Calculated properties

Crystal; Symmetry; Case; Functional; Result
InLiO; P4/mmm; -; RPBE; "density of states within about 0.2 eV of the Fermi level 0.168 states/eV per atom; mean Fermi velocity 7.271 10⁵ m/s"
SnSSe; P6_3mc; -; r²SCAN; density of states within about 0.2 eV of the Fermi level 0.337 states/eV per atom
Si7C; P-43m; +0.8% (111) biaxial strain; optB88-vdW; density of states within about 0.2 eV of the Fermi level 0.039 states/eV per atom
RhCo2Al6; P4/mmm; at p = 4 GPa; r²SCAN; density of states within about 0.2 eV of the Fermi level 0.395 states/eV per atom